| Formula | Space group | System | Theory | Remark | Density of states within about 0.4 eV of the Fermi energy [states/eV per atom] |
|---|---|---|---|---|---|
| Ru3Rh | #194 | Pt_Ru defect, site fraction 1/18 | HSE06 hybrid DFT | - | 0.716 |
| Cu3Ag3Al2 | #25 | - | N12 | - | 0.294 |
| La2Ag3Cu2 | #12 | neutral N_i defect, 28-site supercell | r2SCAN meta-GGA | - | 0.532 |
| MoSi2-type Cr2Al | - | - | r2SCAN+rVV10 | - | 0.715 |
| ScAgGe | P-6m2 | Ga substituting for Ge, 1 in 12 | GGA-PBEsol | - | 0.378 |
| Y5S6 | C2/m | neutral H interstitial, 33-atom cell | GGA-PBEsol | - | 0.311 |
| BaSrMg12Zn8 | #187 | - | r2SCAN+SOC | doubtful | 0.353 |
| A15 trichromium silicide | - | Ta_Cr defect, site fraction 1/24 | SOGGA | - | 0.679 |
| Sr2CaGa2Ge2 | #71 | neutral Va_Ca defect, 35-site supercell | r2SCAN meta-GGA | - | 0.243 |
| Y2Fe2In | #10 | - | DFT-LDA | - | 0.940 |
| HfWCr4 | #216 | neutral Va_W defect, 24-site supercell | MS0 | - | 0.831 |
| Sr5Ga2Bi | I4/mcm | Sn substituting for Ga (site 2 of 2), 25% Sn | r2SCAN meta-GGA | - | 0.689 |
| Cu4Sn3Bi | Pmm2 | Cd substituting for Bi, 1 in 4 | HSE06 hybrid DFT | - | 0.289 |
| HfPd2In | P4/mmm | neutral Hf vacancy, 32-atom cell | r2SCAN+D3(BJ)-ATM+SOC | - | 0.488 |
| L10 NiCu | #123 | Pd_Ni defect, site fraction 1/16 | r2SCAN meta-GGA | - | 1.387 |
| FeCoAs4 | #10 | - | OFR2 | doubtful: the average over energy may be far from the value at the Fermi level itself, and can even change the other way | 0.296 |